Computed values

α-Al2O3, sodium incorporated on the aluminum sublattice (Na(Al)), lowest-energy configuration for each charge state / HSE06 hybrid DFT (remark: not checked against measurements) / acceptor ionization energy (0/−): 1.18 eV / pressure coefficient of the (0/-1) transition level relative to the valence band maximum: -1 meV/GPa / pressure derivative of the (0/-1) level depth below the conduction-band minimum: 53 meV/GPa
Ru (No. 194), decohesion at a (0001) layer of titanium atoms substituting for ruthenium, Γ_Ti = 3.95 nm⁻² (1 per 4 primitive 2D cells), cell charge q = 0, cleaved between atomic planes spaced by 2.13 Å / RPBE on rescaled r2SCAN geometries (remark: not checked against measurements) / relaxed cleavage energy (sum over both faces): 4.75 J m-2
amorphous InGaZnO4, O atom (bonded to 1 In, 1 Ga and 1 Zn; 2.87 Å from the defect) at interstitial H (charge +1; as a hydroxyl; nearest metals In at 2.4 Å, Zn at 2.5 Å, Zn at 2.6 Å, In at 2.6 Å and Ga at 2.7 Å) / HSE06 on r2SCAN geometries (remark: such values missed their lab check; a learned potential made the glass) / NQCC C_Q for ¹⁷O: 5.63 MHz
reaction C2H2* → 2 CH* on Ir(111) precovered with 7.8 CH per nm², A = 1.03 nm² / RPBE//rev-vdW-DF2 (remark: the barrier may be too high, as the path starts above the reactants' lowest state) / activation energy (Ea) relative to the adsorbed reactant state: 1.25 eV / ETS − E(separately adsorbed products): 1.34 eV
OH-containing amorphous SiO2 (OH/Si molar ratio 1/6, cell composition Si36O75H6), reaction Si-O + NH3 → Si-NH2 + H-O of one molecule with one Si-O bond, one site picked for a low TS, d(Si–O) = 1.64 Å, CN(attacked Si) = 4 O, CN(leaving O) = 2 Si, θ(Si–O–Si) = 120°, pre-reactive complex / r2SCAN+rVV10 (remark: the glass is a bond-switching model) / distance of the departing oxygen atom from the attacked silicon atom: 1.72 angstrom / Si(attacked)–N(molecule) distance: 1.93 angstrom / distance d(N–H) between the molecule's N and the H being transferred: 1.02 angstrom / r(leaving O···transferred H): 2.45 angstrom
gaseous V(O)Me2⁺, cation of: dimethyloxovanadium / ωB97M-V//ωB97X-D3(BJ) / ground-state 2S + 1 value: 1
fcc-Ir(111)/Os2Al3-structured Ru2Al3(110) heterointerface, layers listed bottom to top, 15:3 commensurate supercell, up to 2.1% strain, close-packed directions misaligned by 25° between successive crystals / PBEsol with spin–orbit coupling + Landauer transport (remark: the same calculation in r2SCAN missed its lab check on sharp joins of pure metals; an idealized interface) / specific resistance: 2.01 fΩ m² / mean electron reflectance for upward incidence from the lower Ir: 83.3 % / average reflection probability of electrons arriving from the overlying Ru2Al3: 39.8 % / G/A (Landauer): 0.3065 ×10¹⁵ S/m²
gas-phase dissociation BH(NHMe)2 → BH(NHMe) + NHMe / CCSD(T)//ωB97X-D3(BJ) (remark: not checked against measurements) / BDE(0 K): 5.23 eV
Zr in place of one Rh atom in the top plane of the Rh(111) surface / RPBE on rescaled rev-vdW-DF2 geometries (remark: the same calculation in rev-vdW-DF2 missed its lab check on pure metals) / substitutional energy of Zr at the Rh site (μ_Zr and μ_Rh from the pure solids): -2.36 eV / segregation energy E_seg with respect to the same type of site at a depth of 4.3 Å (negative if this site is favoured): -0.27 eV
vacuum-separated HfO2 (211) slab containing 5 cation planes and constructed from the antipolar orthorhombic structure (space group Pbca), reference cell for hkl: 10.0 × 5.2 × 5.0 Å, adsorbate loading per face: 4 H2O per 89 Å² / one-shot HSE06 on r2SCAN+rVV10 orbitals and geometries (remark: not checked against measurements; sensitive to the arrangement of H; the k-mesh can miss a band edge) / EA (bulk band edge, higher-vacuum-level surface): 1.42 eV / EA (bulk band edge, lower-vacuum-level surface): 1.21 eV
zinc-blende GaAs, tungsten at an interstitial site (W(i)) / r2SCAN meta-GGA (remark: the spin is unsure; a lower state may be missing) / unpaired-spin count for q = +2: 2 / unpaired-spin count for q = +1: 1 / unpaired-spin count for q = 0: 0.0 / W site-projected magnetic moment inside the PAW augmentation sphere, defect charge +2: 1.34 Bohr magnetons / W site-projected magnetic moment inside the PAW augmentation sphere, defect charge +1: 0.69 Bohr magnetons
amorphous In-Ga-Zn-O (In:Ga:Zn = 4:2:3), O atom (bonded to 2 In and 1 Ga; 1.74 Å from the defect) at an O vacancy holding two H (charge +2; as one H on metal and a hydroxyl; the missing O was bonded to 3 In; nearest metals In at 2.0 Å, In at 2.2 Å, In at 2.2 Å, Ga at 3.0 Å and Zn at 3.1 Å) / HSE06 on r2SCAN geometries (remark: such values missed their lab check; a learned potential made the glass) / NQCC C_Q for ¹⁷O: 4.28 MHz
second transition state of Si-N bond breaking during aqueous etching of SiCN with HF (modeled by the Si(NH2)3-NHCH3 cluster), 3 further explicit waters, etchant at 1 mol/L, associative path; at this point: Si-N breaks / ωB97M-V/SMD//B3LYP-D4 / Si-N Wiberg bond order (bond to the leaving group): 0.09 / IAO charge on the central Si atom: 1.83 e / partial charge on the leaving nitrogen from intrinsic atomic orbital analysis: -0.68 e
Ba2MgIr4Ge4 (Cmcm), r2SCAN structure, axes b < a < c / LAK / (ρ₀λ)_a, constant mean free path: 25.2 ×10⁻¹⁶ Ω m² / ρλ along the b axis at constant λ: 175 ×10⁻¹⁶ Ω m² / (ρ₀λ)_c, constant mean free path: 23.3 ×10⁻¹⁶ Ω m² / product of bulk resistivity and electron mean free path ρ0λ (constant λ, conductivity averaged over directions): 34.0 ×10⁻¹⁶ Ω m²
gas-phase dissociation Hf(MeCp)Me⁻ → Hf(MeCp)⁻ + CH3 / ωB97M-V//ωB97X-D3(BJ) (remark: not checked against measurements; a ground state's spin is unsure) / ΔE_diss(0 K): 3.27 eV
fluorinated ZnO(10-10) in the wurtzite structure, 11.9×10¹⁴ F/cm², ligand transfer F* + TiCl4 → Cl* + TiFCl3, which hands Cl to a top Zn atom (originally bonded to 4 F and 1 O; already with 1 Cl in place of as many F), cell area 1.34 nm² / RPBE//r2SCAN+rVV10 (remark: r2SCAN+rVV10 missed its lab check on barriers; no saddle was found; the barrier from the intact adsorbed state is unknown; the surface is metastable, as it has a lower form) / max_(i<j) (Ej − Ei) along the reaction path, including desorption: 0.00 eV
the Si adatom on Si-terminated C40 NbSi2(10-11), top atoms shifted to the lowest form found in the cut's own cell / RPBE (remark: the same calculation in r2SCAN missed its lab check on pure metals' adatoms; a lower path may exist; this form of the face wouldn't be stable in equilibrium) / activation energy for migration across [010]: 0.68 eV
amorphous Si3N4 surface with 4.3 NH2 nm⁻² and 4.3 NH nm⁻², reaction NH2* + phenol → OPh* + NH3, in-plane cell area 1.16 nm², pressure of the gas 10 Pa / transition-state theory on optB88-vdW//r2SCAN+rVV10 (remark: r2SCAN+rVV10 missed its lab check on sticking probabilities; its edge-sharing tetrahedra may be unusually reactive; one patch of a glass that a learned potential made; the slab has a lower form; with estimated vibrations) / Arrhenius activation energy of the surface reaction starting from the adsorbed state at 250 °C: 1.16 eV / common logarithm of the forward reaction rate coefficient (per second, from the adsorbed state) at 250 °C: 1.2 / log10 of the reverse rate constant in s⁻¹ at 250 °C: -0.1 / log10 of the reactive sticking probability at 250 °C: -6.3
the aqueous oxidation of the Si-Ge bond of SiF3-GeH3 (a cluster model of SiGe) by peracetic acid, 3 further explicit waters, etchant at 1 mol/L, multistep oxidation / ωB97M-V/C-PCM//B3LYP-D4 (remark: this method missed its lab check) / Gibbs free energy of association of the separated reactants into the reactant complex at 25 °C: 30.6 kJ mol⁻¹ / ΔG at 25 °C from the separated reactants to the first transition state (Si–O bond formation with hydrogen transfer): 42.3 kJ mol⁻¹ / ΔGIM relative to the sum of the isolated reactants (adduct intermediate, T = 25 °C): 39.6 kJ mol⁻¹ / G(TS2) − G(separated reactants) at 25 °C (TS2: Ge–O formation, Si–Ge and O–O cleavage, H transfer): 61.5 kJ mol⁻¹ / relative Gibbs energy of the post-reaction complex (25 °C, separated reactants as zero): -450.1 kJ mol⁻¹
a Si dangling bond (backed by three C) with added H near the interface of SiO2 on 4H-SiC(1-100), 0.4 Å into the 4H-SiC from interface 2 / HISS (remark: one site in one model; a lower structure may be missing; the same calculation in HSE06 missed its lab check) / H binding energy Eb (free-atom reference, positive if bound, EF at 4H-SiC midgap): 2.94 eV / energy gain on capture of a neutral H atom from vacuum (Fermi level at the 4H-SiC conduction-band minimum, positive if exothermic): 3.57 eV
wurtzite GaN, platinum incorporated on the gallium sublattice (Pt(Ga)), μ_tot(q = +1) = 2 μB, μ_tot(q = 0) = 3 μB / DD-r2SCAN (remark: such barriers missed their lab check, and real ones can be far lower) / classical thermal barrier for electron capture from the 1D configuration-coordinate model, starting charge state +1: 1.37 eV / Marcus barrier for electron capture in charge state +1: 1.72 eV / activation barrier for capture of a hole at charge 0, Marcus model: 0.15 eV
NH2* → NH* + H* on Cu(111) / harmonic transition-state theory on optB88-vdW//rev-vdW-DF2 (remark: the same calculation in rev-vdW-DF2 missed its lab check on barriers) / log10 of the forward rate coefficient in s⁻¹ at 200 °C: -1.1 / log10 of the forward rate coefficient in s⁻¹ at 300 °C: 1.4 / log10 of the forward rate coefficient in s⁻¹ at 400 °C: 3.1 / log10 of the reverse reaction rate per site in s⁻¹ at unit coverages and 300 °C: 4.5
HfZrO4 (Pc), vacancy of Zr, net spin 1 μB at charge -3 and 0 μB at charge -4, in a metastable form at charge -4 / DD-r2SCAN (remark: one charge is never the lowest (negative U); the host also self-traps holes; such values missed their lab check) / vertical emission energy for radiative capture of a hole by the defect in charge state -4: 0.71 eV / vertical optical ionization energy, hole to the valence band, initial charge state -3: 3.99 eV
α-cristobalite SiO2(101) surface with 4.9 single silanol groups per nm², O atom (in C7H12NOZr; bonded to H and Zr; accepting an H bond from O, donating an H bond to O) of the adsorbed product of the step O-Zr(C5H5)(NMe2)2* + H2O → O-Zr(C5H5)(NMe2)(OH)* + HNMe2 (earlier: ZrCp(NMe2)3 binds at O-H and loses NMe2 as HNMe2), 0.61 nm⁻² coverage / r2SCAN+rVV10 (remark: the product may have lower forms) / d_O-H: 0.97 angstrom / d_O-Zr: 1.97 angstrom / H···A hydrogen-bond length (accepted from O): 1.70 angstrom / r(H···O) as hydrogen-bond donor: 2.00 angstrom / vertical distance above the highest heavy atom of the adsorbate-free surface: 1.2 angstrom
gas-phase dissociation Ru(dmae)2⁺ → Ru(dmae) + dmae⁺ (rearranged), dmae: 2-dimethylaminoethoxo / ωB97M-V//ωB97X-D3(BJ) (remark: not checked against measurements; a ground state's spin is unsure) / ΔE_diss(0 K): 4.07 eV
Al1 N2 Ti1 (No. 141), diffusion of interstitial hydrogen, tunneling neglected, fastest direction, which lies in the (001) plane, at 1 bar H2, assuming a dilute solution and no compound formation / r2SCAN + harmonic transition-state theory (remark: not checked against measurements) / log10 permeability in atoms/(m·s) at 100 °C: -20.7 / log10 permeability in atoms/(m·s) at 400 °C: -3.0 / log10 permeability in atoms/(m·s) at 800 °C: 5.2
clean Pt(111) surface, reaction Mo(MeCp)(CO)2(NO) → Mo(MeCp)(CO)2* + NO* (Mo(MeCp)(CO)2(NO) = dicarbonyl(methylcyclopentadienyl)(nitrosyl)molybdenum), supercell area of 1.07 nm² / optB88-vdW//r2SCAN+rVV10 (remark: not checked against measurements; its electronic state is in doubt) / energy change of reaction from isolated reactants to adsorbed products: -3.08 eV
gas-phase dissociative electron attachment e⁻ + InMeEt → InEt⁻ + CH3 / B2GP-PLYP-D3(BJ)//ωB97X-D3(BJ) (remark: not checked against measurements) / reaction threshold energy from thermochemistry at 0 K: 0.89 eV
the aqueous cleavage of the Si-N bond of Si(NH2)3-N(CH3)2 (a cluster model of SiCN) by F⁻, 3 further explicit waters, etchant at 1 mol/L, associative path / B3LYP-D4/C-PCM (remark: this method missed its lab check; ωB97M-V's Si-N barriers are far below those from measured etch rates) / Gibbs energy change at 25 °C on going from the structure at the foot of the ωB97M-V barrier to the one at its top: 79.4 kJ mol⁻¹
Si-N cleavage reaction in silicon nitride wet etching by aqueous OH⁻ (model cluster Si(NH2)3-NHSi(NH2)3), explicit solvation by 3 further H2O, 1 mol dm⁻³ etchant, by an associative mechanism / PBE0-D3(BJ)/SMD//B3LYP-D4 (remark: this method missed its lab check; the change with temperature is unreliable; ωB97M-V's Si-N barriers are far below those from measured etch rates) / log10(k_Eyring/s⁻¹) per bond at 80 °C with 1 mol/L etchant: 0.4
wurtzite AlN, vacancy-germanium pair (V(Al)–Ge(Al)), charge -2, atom: N with 1 Ge at 1.79 Å and 2 Al at 1.82 Å, 1.8 Å from the defect / HSE06 ΔSCF on r2SCAN geometries (remark: such values missed their lab check) / ΔBE(N 1s) vs. defect-free bulk: -1.57 eV
Mn at the Σ19 symmetric tilt GB with boundary plane (116) and tilt axis [1-10] in bcc Mo, GB solute coverage = 1.63 atoms nm⁻² / DFT (PBEsol) (remark: the same calculation in r2SCAN missed its lab check) / energy change on moving the solute from its most stable bulk Mo site to the most stable segregation site (negative if bound): -1.38 eV